{"formula": "gas-phase reaction e + MoO2I2 → MoO2I + I⁺ + 2e", "xc": "CCSD(T)//ωB97X-D3(BJ)", "remark": "not checked against measurements; some of this molecule's thresholds have a large triples correction; includes a large, rough spin-orbit shift", "thermodynamic energy threshold E_thr at 0 K [eV]": 13.12}
{"formula": "gas-phase negative ion formation via e⁻ + SnF3Cl → SnF2Cl⁻ + F", "xc": "PBE0-D3(BJ)//ωB97X-D3(BJ)", "remark": "not checked against measurements", "thermodynamic energy threshold E_thr at 0 K [eV]": 0.39}
{"formula": "gas-phase dissociative electron attachment e⁻ + V(NEtMe) → V + NEtMe⁻", "xc": "r²SCAN-D4//ωB97X-D3(BJ)", "remark": "not checked against measurements; a ground state's spin is unsure", "thermodynamic energy threshold E_thr at 0 K [eV]": 2.97}
{"formula": "EI fragmentation BCl3(OH2) + e⁻ → [H2O]⁺ + BCl3 + 2e⁻ (gas phase)", "xc": "B2GP-PLYP-D3(BJ)//ωB97X-D3(BJ)", "remark": "not checked against measurements", "thermodynamic energy threshold E_thr at 0 K [eV]": 12.65}
{"formula": "polar dissociation of an isolated TiI4 molecule to TiI3⁺ and I⁻ by electron impact", "xc": "CCSD(T)//ωB97X-D3(BJ)", "remark": "not checked against measurements; some of this molecule's thresholds have a large triples correction", "thermodynamic energy threshold E_thr at 0 K [eV]": 7.67}
{"formula": "the gas-phase dissociative electron attachment e⁻ + PH2Br → PHBr + H⁻", "xc": "CCSD(T)//ωB97X-D3(BJ)", "remark": "not checked against measurements", "thermodynamic energy threshold E_thr at 0 K [eV]": 2.54}
{"formula": "electron-impact cracking of BCl2(NH2) gas to BCl2⁺ + NH2 + 2e⁻", "xc": "ωB97M-V//ωB97X-D3(BJ)", "remark": "not checked against measurements", "thermodynamic energy threshold E_thr at 0 K [eV]": 13.07}
{"formula": "reaction TiHF3(g) + e⁻ → TiF3(g) + H⁻(g)", "xc": "B2GP-PLYP-D3(BJ)//ωB97X-D3(BJ)", "remark": "not checked against measurements", "thermodynamic energy threshold E_thr at 0 K [eV]": 1.80}
{"formula": "gas-phase dissociative ionization e⁻ + SnCl(OMe) → Sn(OMe)⁺ + Cl + 2 e⁻", "xc": "PBE0-D3(BJ)//ωB97X-D3(BJ)", "remark": "not checked against measurements", "thermodynamic energy threshold E_thr at 0 K [eV]": 10.62}
{"formula": "gas-phase ion-pair formation e⁻ + Se(SiMe3)F → SeF⁻ + SiMe3⁺ + e⁻", "xc": "CCSD(T)//ωB97X-D3(BJ)", "remark": "not checked against measurements", "thermodynamic energy threshold E_thr at 0 K [eV]": 7.37}
{"formula": "gas-phase dissociative electron attachment e⁻ + InEtCl2 → InEtCl + Cl⁻", "xc": "r²SCAN-D4//ωB97X-D3(BJ)", "remark": "not checked against measurements", "thermodynamic energy threshold E_thr at 0 K [eV]": 0.25}
{"formula": "the gas-phase ion-pair formation e⁻ + C2F3I → C2F3⁺ + I⁻ + e⁻", "case": "parent molecule: trifluoroiodoethylene", "xc": "PBE0-D3(BJ)//ωB97X-D3(BJ)", "remark": "not checked against measurements; a ground state's spin is unsure", "thermodynamic energy threshold E_thr at 0 K [eV]": 9.73}